DFT results

When the band of the bend of OH bonded to Si (mixed with the motion of the slab's own bonds; Si-O stretch of OH bonded to Si; the 2nd highest in wavenumber of 3 such; one mode per cell) at the reacting site before the step O-H* + SiMe2(NMe2)2 → O-SiMe(NMe2)2* + CH4 on amorphous SiO2 slab bearing 4.1 OH per square nanometer of surface (cell covering 1.5 square nanometres) is calculated with rev-vdW-DF2 (remark: not checked against measurements; one small patch, and a learned potential made the glass; less sure, as it couples to atoms that were held), the infrared band strength per cell for out-of-plane polarisation is 62 km/mol.